Simulation summary

crystal; case; method; bond length r(P–Ge) in the defect centre [angstrom]
GaN; Ge-P pair (Ge_{Ga}–P_{N}), charge +1, Cs symmetry; PBEsol at r2SCAN's lattice; 2.180